DFT results

InTe (space group P4/nmm, #129) by r²SCAN+rVV10 -> volumetric mass density 6.53 g/cm³, formation energy with respect to competing phases 153 meV per atom, cohesive energy per atom 2.86 eV atom⁻¹, electronic DOS g(E_F) 0.43 per eV per atom; vs observed: InTe (tetragonal, I4/mcm): density = 6.29 g/cm³
Ni6Be5Si4 (space group P31m, #157) by r²SCAN -> net magnetic moment μ 0.00 μB per atom